Simulation summary

ErCCl (C2/m) | r2SCAN | ρ: 6.00 g/cm3 | E_hull (compound itself excluded from the hull): 39 meV atom⁻¹ | density of states at the Fermi level: 0.22 per eV per atom
AlPt2Sr2 (Immm, no. 71) | r2SCAN | ρ: 8.23 g/cm3 | E_hull (compound itself excluded from the hull): 28 meV atom⁻¹ | cohesion energy: 4.65 eV per atom | density of states at the Fermi level: 0.38 per eV per atom